First-principles data

BEEF-vdW run on Li-Cd-In compound Li2CdIn [F-43m, No. 216], on the lattice of Li2IrIn finished: DOS within ~0.2 eV of EF = 0.221 states/eV per atom, mean Fermi speed = 11.90 10⁵ m/s
r²SCAN+rVV10 run on ZrHfS3Te [P3m1, No. 156], +1% biaxial strain in the (0001) plane (remark: without LO-TO splitting) finished: top zone-centre optical mode = 316 cm-1
DFT-PBEsol run on Ir-Zn-Ga compound Ir2ZnGa [P4/mmm, No. 123], on the lattice of Ir2ZnAl finished: DOS within ~0.2 eV of EF = 0.210 states/eV per atom, mean Fermi speed = 10.16 10⁵ m/s, ħω_p (directional average) = 6.774 eV, ħω_p,ab = 6.852 eV, c-axis Drude plasma frequency = 6.614 eV, direction-averaged resistivity scaling figure of merit (ρ0λ) = 11.12 10⁻¹⁶ Ω m²
DFT-PBEsol run on Zr-Ir-Ga compound ZrIr2Ga [I4/mmm, No. 139] finished: lowest optical phonon frequency at Γ (imaginary shown as negative) = 123.0 cm-1
DFT-PBEsol run on La3Te2S [P-3m1, No. 164], at 6 GPa finished: DOS within ~0.2 eV of EF = 0.612 states/eV per atom, ħω_p,ab = 3.982 eV, direction-averaged resistivity scaling figure of merit (ρ0λ) = 16.49 10⁻¹⁶ Ω m², basal-plane ρλ = 17.31 10⁻¹⁶ Ω m², bulk resistivity × MFP, c direction = 15.05 10⁻¹⁶ Ω m²
HISS+SOC run on Zn-Au-Al compound ZnAu2Al [P63/mmc, No. 194], on the lattice of MgAu2Al finished: DOS within ~0.2 eV of EF = 0.174 states/eV per atom
DFT-HSE06 run on silver copper tantalum telluride Ag2CuTaTe4 [P-42m, No. 111], at 3 GPa finished: calculated electronic band gap = 1.70 eV
PET-OMat-S (machine-learned potential) run on Ni6GeAs [P4/mmm, No. 123] (remark: without LO-TO splitting) finished: top zone-centre optical mode = 279 cm-1